Computed values

aluminium arsenide (F-43m, #216), interstitial H at the As core of the 30° Shockley partial, Burgers vector 1/6⟨112⟩, line along ⟨110⟩, glide plane (111), core structure: glide set, with its core atoms paired along the line, one defect per 16.1 Å of line
functional: r²SCAN
remark: this method missed its lab check in Si; includes the potential of a charged line, which depends on the cell
defect–dislocation binding energy at E_F = E_V + 0.69 eV, positive for attraction: 1.21 eV
defect–dislocation binding energy at E_F = E_V + 1.05 eV, positive for attraction: 1.45 eV

wurtzite GaN (P63mc), Cd on Ga's site next to Zn on Ga's site, charge -1, spin 1/2, about C1 symmetry, nucleus: Ga with 4 N at 1.92 to 1.95 Å, 3.54 Å from the atom with the most spin
functional: HSE
remark: the isotropic part lacks core polarization
isotropic hf interaction constant a of ⁶⁹Ga: -17.7 MHz
Ga-69 dipolar hyperfine constant A_dip (A∥ = A_iso + 2A_dip): 0.37 MHz

amorphous In-Ga-Zn oxide (In:Ga:Zn = 4:1:1), In atom (bonded to 6 O; 3.50 Å from the defect) at an O vacancy (charge 0; the missing O was bonded to 4 In; nearest metals In at 1.8 Å, In at 2.1 Å, In at 2.2 Å, In at 2.8 Å and In at 3.5 Å)
functional: LAK on r²SCAN geometries
remark: such values missed their lab check, which had only other elements; a learned potential made the glass; includes a lasting rearrangement of the glass; the sign means little, as η is near 1
¹¹⁵In nuclear quadrupole coupling constant (C_Q): 232 MHz

Al2SiO5 (amorphous), reaction Si-O + H2 → Si-H + H-O of one molecule with one Si-O bond, at one 1.61 Å bond picked for a low product, with the attacked Si bonded to 4 O, and the leaving O to 1 Si and 1 Al at an angle of 113° to the bond
functional: r²SCAN+rVV10
remark: barely checked against measurements; a learned potential made the glass; other bonds change too; probably about 0.2 eV too low, to judge by coupled cluster on molecules; the search is unsure in glasses with a metal; the highest of 2 saddles
relative TS energy ΔE_TS (w.r.t. the gas-phase reactant and guest-free glass): 1.66 eV
activation energy relative to the molecule's lowest-energy state next to the bond: 1.84 eV

gallium(III) antimonide (F-43m, #216), in shear on (111) along [-1-12], other stresses relaxed
functional: GGA-PBEsol
remark: the same calculation in r2SCAN missed its lab check
ideal shear strength (first maximum of the true stress): 5.59 GPa

W (Pm-3n), dissolved Fe
functional: r²SCAN
remark: this method missed its lab check
equilibrium activation energy for diffusion by the interstitial mechanism, relative to its most stable site: 5.48 eV

Zr2Al2O7 (amorphous), reaction Al-O + H2 → Al-H + H-O of one molecule with one Al-O bond, lowest found in a search over such bonds
functional: r²SCAN on r²SCAN+rVV10 geometries
remark: barely checked against measurements; a learned potential made the glass; probably about 0.2 eV too low, to judge by coupled cluster on molecules; the search is unsure in glasses with a metal
relative TS energy ΔE_TS (w.r.t. the gas-phase reactant and guest-free glass): 1.38 eV

structurally reorganized variant of NH2- and NH-bearing amorphous Si3N4, one impact of a neutral 25 eV He atom, incident along the normal, aimed at a point 0.1 Å from the highest Si atom, on a line that passes 0.60 Å from H 0.7 Å above the top and 0.66 Å from N at the top, slab at 0 K
functional: r²SCAN molecular dynamics
remark: not checked against measurements; one trajectory, not a mean; a learned potential made the glass
kinetic energy of the reflected helium atom: 15.22 eV
fraction of incident energy retained by the reflected He: 60.9 %
exit angle of the scattered He from the surface normal: 81 degrees
angular deflection of the scattered helium from its initial direction: 99 degrees

HfO2 (Pca21), Al on Hf's site next to N on O's site, charge +3, spin 1/2, on the O site with 3 Hf at a mean 2.10 Å, about C1 symmetry, nucleus: O with 1 N at 1.32 Å and 2 Hf at 2.16 to 2.52 Å, 1.32 Å from the atom with the most spin
functional: r²SCAN on HSE06 geometries
remark: the electron may be partly the host's own
¹⁷O nuclear quadrupole coupling e²Qq/h: -11.5 MHz
Voronoi spin population of the atom: 0.225 electrons

Ru(0001)-p(2×2)-O (θ = 1/4, hcp sites), C atom (bonded to 3 H and C; 2.8 Å above the adsorbate-free surface's top heavy atom; one of 2 alike) of intact adsorbed Mo(NtBu)2(NMe2)2, coverage 0.57 per nm²
functional: r²SCAN ΔSCF on r²SCAN+rVV10 geometries
remark: its lab check passed, but had no case like this
C 1s binding energy (referenced to the Fermi level, calibrated to one measured line): 284.47 eV

hafnium substituting for gallium near the interface of amorphous HfO2 on amorphous InGaZnO4, 3.3 Å into the amorphous InGaZnO4 from interface 1, at a site bonded to 4 O
functional: HISS
remark: one site in one model; shallow levels aren't counted
stable charge state q for any E_F in the a-InGaZnO4 gap: 1 e

non-crystalline InGaZnO4 formed by cooling at 270 kelvin per picosecond, In atom (bonded to 6 O; 3.20 Å from the defect) at an O vacancy with one H 4.0 Å away (charge +1; as H on metal; the missing O was bonded to 1 In and 2 Zn; the metals nearest to the vacant site are Zn at 1.8 Å, In at 2.2 Å, Zn at 2.3 Å, In at 2.8 Å and Ga at 3.1 Å)
functional: HSE06 on r²SCAN geometries
remark: such values missed their lab check, which had only other elements; a learned potential made the glass; includes a lasting rearrangement of the glass
¹¹⁵In nuclear quadrupole coupling constant (C_Q): -116 MHz